Calculated properties

TiI4 adsorbed on clean Cu(111) (0.88 nm² cell, gas at 10 Pa) was studied in transition-state theory on optB88-vdW//r²SCAN+rVV10 (remark: not checked against measurements), where its log10 θeq of the intact molecule at 250 °C, neglecting reactions equals 0.0.

Within transition-state theory on optB88-vdW//r²SCAN+rVV10, TiI4 adsorbed on a full inhibitor layer of butanethiol (bound by BuSH → C4H9S* + ½ H2; 5.6 per nm²), less one molecule per cell, on TiN (100), bare (1.78 nm² cell, gas at 10 Pa) (remark: not checked against measurements; the reference layer relaxed to a lower form; with estimated vibrations) is found to have a log10 θeq of the intact molecule at 400 °C, neglecting reactions of -9.1.

Within transition-state theory on r²SCAN+rVV10, tricarbonyl(trimethylenemethane)ruthenium adsorbed on a full inhibitor layer of butanethiol (bound by BuSH → C4H9S* + H*; 4.4 per nm²) on clean NiSi(010) facet (space group No. 62 in the Pnma setting, shortest lattice vector b) (1.13 nm² cell, gas at 10 Pa) (remark: not checked against measurements; the slab has a lower form; with estimated vibrations) is found to have a log10 θeq of the intact molecule at 250 °C, neglecting reactions of -8.8.

H2 adsorbed on a full inhibitor layer of dichlorodimethylsilane (bound by SiMe2Cl2 + H* → SiC2H6Cl* + HCl; 2.8 per nm²) on amorphous SiO2 with 4.1 OH per nm² (1.45 nm² cell, gas at 10 Pa) was studied in transition-state theory on ωB97M-V//r²SCAN+rVV10 (remark: r2SCAN+rVV10 missed its lab check on layers' densities and losses; one patch of a glass that a learned potential made; the slab has a lower form), where its log10 θeq of the intact molecule at 250 °C, neglecting reactions equals -7.5.

Within transition-state theory on optB88-vdW//r²SCAN+rVV10, bis(acetylacetonato)dioxomolybdenum adsorbed on a full inhibitor layer of bis(dimethylamino)dimethylsilane (bound by SiMe2(NMe2)2 → SiC4H12N* + C2H6N*; 1.3 per nm²) on clean W(110) (1.48 nm² cell, gas at 10 Pa) (remark: not checked against measurements; the inhibitors move aside, over an unknown barrier; with estimated vibrations) is found to have a log10 θeq of the intact molecule at 250 °C, neglecting reactions of 0.0.

MoCl5 adsorbed on a full inhibitor layer of butanal (bound by butanal + H* → C4H9O*; 3.0 per nm²), less one molecule per cell, on hydroxylated m-ZrO2(-111), bridging OH coverage 4.5 nm⁻² (1.33 nm² cell, gas at 10 Pa) was studied in transition-state theory on rev-vdW-DF2//r²SCAN+rVV10 (remark: not checked against measurements; with estimated vibrations), where its log10 θeq of the intact molecule at 400 °C, neglecting reactions equals -4.7.

Within transition-state theory on optB88-vdW//r²SCAN+rVV10, bis(acetylacetonato)dioxomolybdenum adsorbed on a full inhibitor layer of bis(dimethylamino)dimethylsilane (bound by SiMe2(NMe2)2 + H* → SiC4H12N* + C2H7N; 1.8 per nm²), less one molecule per cell, on amorphous Al2O3 with 7.2 OH/nm² (1.11 nm² cell, gas at 10 Pa) (remark: not checked against measurements; crowded by its periodic images; one patch of a glass that a learned potential made; the slab has a lower form; with estimated vibrations) is found to have a log10 θeq of the intact molecule at 250 °C, neglecting reactions of 0.0.

Within transition-state theory on ωB97M-V//r²SCAN+rVV10, methoxo(methyl)bis(methylcyclopentadienyl)hafnium adsorbed on a-HfO2 with 6.7 F/nm² (1.19 nm² cell, gas at 10 Pa) (remark: not checked against measurements; one patch of a glass that a learned potential made; the slab has a lower form) is found to have a log10 θeq of the intact molecule at 250 °C, neglecting reactions of 0.0.

Bis(ethylcyclopentadienyl)ruthenium adsorbed on a full inhibitor layer of butanethiol (bound by BuSH + OH* → C4H9S* + H2O; 4.1 per nm²) on native oxide of molybdenum, modeled as amorphous MoO3 with 4.1 OH per nm² (1.46 nm² cell, gas at 10 Pa) was studied in transition-state theory on HSE06-D3(BJ)//r²SCAN+rVV10 (remark: not checked against measurements; one patch of a glass that a learned potential made; with estimated vibrations), where its log10 θeq of the intact molecule at 250 °C, neglecting reactions equals -6.1.

Within transition-state theory on rev-vdW-DF2//r²SCAN+rVV10, GeCl4 adsorbed on chlorine-passivated Si0.5Ge0.5(100)-(2×1) surface with a single Cl on every dimer atom (1.22 nm² cell, gas at 10 Pa) (remark: not checked against measurements; one random arrangement of the alloy) is found to have a log10 θeq of the intact molecule at 250 °C, neglecting reactions of -10.0.

H2 adsorbed on Si(100)-(2×1), with one H on each dimer atom, carrying the product of Mo(cht)(CO)3 → Mo(cht)(CO)2* + CO (1.18 nm² cell, gas at 10 Pa) was studied in transition-state theory on HSE06-D3(BJ)//r²SCAN+rVV10 (remark: not checked against measurements), where its log10 θeq of the intact molecule at 250 °C, neglecting reactions equals -7.1.

Bis(cyclopentadienyl)nickel adsorbed on NH2/NH-terminated amorphous Si3N4 (4.3 NH2/nm², 4.3 NH/nm²) (1.16 nm² cell, gas at 10 Pa) was studied in transition-state theory on ωB97M-V//r²SCAN+rVV10 (remark: not checked against measurements; one patch of a glass that a learned potential made; the slab has a lower form), where its log10 θeq of the intact molecule at 250 °C, neglecting reactions equals -5.6.

Trimethoxy(propyl)silane adsorbed on wurtzite CoO(0001) with 5.7 bridging OH per nm² (a model of cobalt's native oxide) (1.40 nm² cell, gas at 10 Pa) was studied in transition-state theory on HSE06-D3(BJ)//r²SCAN+rVV10 (remark: not checked against measurements; includes a rearrangement of the surface), where its log10 θeq of the intact molecule at 250 °C, neglecting reactions equals -5.1.

Bis(ethylcyclopentadienyl)ruthenium adsorbed on a full inhibitor layer of (diethylamino)trimethylsilane (bound by SiMe3(NEt2) → SiC7H18N* + ½ H2; 1.9 per nm²), less one molecule per cell, on bare Ru(0001) (1.57 nm² cell, gas at 10 Pa) was studied in transition-state theory on r²SCAN+rVV10 (remark: not checked against measurements; the inhibitors move aside, over an unknown barrier; with estimated vibrations), where its log10 θeq of the intact molecule at 250 °C, neglecting reactions equals 0.0.

MoO2Cl2 adsorbed on a full inhibitor layer of trimethoxy(propyl)silane (bound by Si(nPr)(OMe)3 + H* → SiC5H13O2* + CH4O; 2.0 per nm²) on amorphous WO3 with 4.1 OH/nm² (model of the native oxide on W) (1.46 nm² cell, gas at 10 Pa) was studied in transition-state theory on ωB97M-V//r²SCAN+rVV10 (remark: not checked against measurements; one patch of a glass that a learned potential made; with estimated vibrations), where its log10 θeq of the intact molecule at 400 °C, neglecting reactions equals -8.5.

Within transition-state theory on rev-vdW-DF2//r²SCAN+rVV10, H2O adsorbed on a full inhibitor layer of acetic acid (bound by AcOH → C2H3O2* + ½ H2; 6.8 per nm²) on clean Co(0001) (1.47 nm² cell, gas at 10 Pa) (remark: r2SCAN+rVV10 missed its lab check on layers' densities and losses) is found to have a log10 θeq of the intact molecule at 250 °C, neglecting reactions of -7.6.

MoO2Cl2 adsorbed on a full inhibitor layer of butanethiol (bound by BuSH → C4H9S* + ½ H2; 5.7 per nm²), less one molecule per cell, on clean Ir(111) (1.59 nm² cell, gas at 10 Pa) was studied in transition-state theory on r²SCAN+rVV10 (remark: not checked against measurements; the adsorbed precursor is ionized, so this holds only at about one per cell; with estimated vibrations), where its log10 θeq of the intact molecule at 400 °C, neglecting reactions equals -5.1.